Simulation summary

With PET-MAD-S 1.6 (machine-learned potential), we obtain for VTa2CN2 (P3m1) a bulk modulus of 282 GPa.
With MACE-MPA-0 (machine-learned potential), we obtain for Fe (#225) a bulk modulus of 64 GPa. In the lab, Fe (bcc, Im-3m) shows a bulk modulus of 168.3 GPa.
Calculations on bct Sn (#139) with GGA-PBEsol yield a bulk modulus of 56 GPa. Measurements on it find a bulk modulus of 56.65 GPa (body-centered tetragonal, high-pressure phase, extrapolated to zero pressure, diamond anvil XRD).
Calculations on In$_{3}$As$_{2}$P (#156) with GGA-PBEsol yield a bulk modulus of 59 GPa.
With PET-OMat-S (machine-learned potential), we obtain for NbCoNiSi2 (I-4m2) a bulk modulus of 193 GPa.
With SevenNet-0 (machine-learned potential), we obtain for Mn$_{6}$CuZnN$_{2}$ (#123) a bulk modulus of 116 GPa.
With GGA-PBE, we obtain for Be12Ta (I4/mmm) a bulk modulus of 138 GPa.
Calculations on PbSi$_{2}$N$_{4}$ (#6) with GFN1-xTB (tight binding) yield a bulk modulus of 123 GPa.